Computed values

Crystal; System; Method; Remark; 31 component of the piezoelectric stress tensor e [C/m2]; 15 component of the piezoelectric stress tensor e [C/m2]; e31,f piezoelectric coefficient of a substrate-clamped film [C/m2]
wurtzite-structure ZnO with 8.33% cation-site occupancy by scandium and 4.17% charge-compensating metal-site vacancies; stress-free, one quasi-random Zn42Sc4O48 cell, single domain; r²SCAN+rVV10; not checked against measurements; -0.56; -0.42; -1.76